{"formula": "hexagonal ZrRhGe", "sg": "P-62m", "xc": "r2SCAN", "bare conduction-electron plasma energy E_p [eV]": 2.72, "minimum principal-axis bare plasma energy ħω_p,min [eV]": 0.91, "energy of the lowest-lying plasmon [eV]": 16.92, "α_s (opaque sample) [%]": 48, "fraction of daylight transmitted by a 10-nm-thick film [%]": 19, "spectral width of the indefinite-permittivity range [eV]": 0.34}